Computed values

bixbyite In2O3 (Ia-3), Mn on In's site, charge +1, spin 3/2, on the In site with 6 O at a mean 2.18 Å, about S6 symmetry; DD-PBE0 on HSE06 geometries; net spin on all the In atoms 0.04 electrons; net spin on all the Mn atoms 3.11 electrons; net spin on all the O atoms -0.16 electrons